DFT results

Within DFT (r2SCAN), KNa₂CuF₆ [P2₁/c, no. 14] is found to have an average net Bader charge per K atom of 0.90 e, an average net Bader charge per Na atom of 0.91 e, an average net Bader charge per Cu atom of 1.75 e and an average net Bader charge per F atom of -0.74 e.

Within DFT (r2SCAN), Zr₅Bi [P6̄2m, no. 189] is found to have a plasma energy of 2.84 eV, a Fermi-surface rms average of v_F of 2.56 ×10⁵ m/s, a product of electrical resistivity ρ and carrier mean free path λ of 16.6 ×10⁻¹⁶ Ω m², a smallest intraband plasma frequency of 2.62 eV, a maximum plasma energy ħω_p of 3.24 eV and a resistivity scaling figure of merit ρλ for the best axis of 13.0 ×10⁻¹⁶ Ω m².

Within hybrid DFT (HSE06), Sr₃SbI₃ [Pm3̄m, no. 221] is found to have a computed smallest direct band-gap energy E_g,dir of 1.93 eV, a computed E_g (with SOC) of 1.74 eV and a computed smallest direct gap including spin–orbit coupling (SOC) of 1.74 eV.

Within hybrid DFT (HSE06), Pb₂TiO₄ [Pnma, no. 62] is found to have a computed energy gap of 3.50 eV.

Within r2SCAN+rVV10, K₃BeZr₆Cl₁₅ [C2/c, no. 15] is found to have a m_e* at 9° from a of 11 m_e and an electron m* (∥ b) of 12 m_e.

Ru₂PdPt₉ [P4/mmm, no. 123] was studied in DFT (r2SCAN), where its n(Ru 4d) per atom summed over filled states equals 7.0, its ruthenium 4d band centre (filled states only, Fermi level at zero) equals -3.15 eV, its n(Pd 4d) per atom summed over filled states equals 9.2, its palladium 4d band centre (filled states only, Fermi level at zero) equals -2.84 eV, its n(Pt 5d) per atom summed over filled states equals 8.9 and its platinum 5d band centre (filled states only, Fermi level at zero) equals -3.59 eV.

Zr₃CdH [Pm3̄m, no. 221] was studied in DFT (r2SCAN), where its plasma energy equals 3.41 eV, its Fermi-surface rms average of v_F equals 4.54 ×10⁵ m/s and its product of electrical resistivity ρ and carrier mean free path λ equals 19.4 ×10⁻¹⁶ Ω m².

Within r2SCAN+rVV10, Tl₅TaSe₆ [C2/m, no. 12] is found to have a volume of 27.4 Å3/atom.

rhombohedral NdOF [R-3m] was studied in DFT (r2SCAN) (remark: 4f levels left out), where its pressure derivative of the band gap equals 11.1 meV/GPa, its computed hydrostatic deformation potential of the gap (dE_g/dlnV) equals -1.49 eV, its computed slope of the minimum direct gap vs. ln(V/V_0) equals -1.49 eV and its bulk modulus equals 133 GPa.

Within r2SCAN+rVV10, Hg3BeSe4 [I-42m] is found to have a pressure derivative of the band gap of 38.3 meV/GPa, a computed hydrostatic deformation potential of the gap (dE_g/dlnV) of -2.28 eV, a computed slope of the minimum direct gap vs. ln(V/V_0) of -2.28 eV and a bulk modulus of 59.5 GPa.

Within r2SCAN+rVV10, Ga2GeCl8 [C2/m] is found to have a computed smallest direct band-gap energy E_g,dir of 4.10 eV.

Within DFT (r2SCAN), ZrPt₂Au [I4̄m2, no. 119] is found to have an interband part of Im ε(ω) at a photon energy of 3 eV of 23 and an interband part of Im ε(ω) at a photon energy of 5 eV of 11.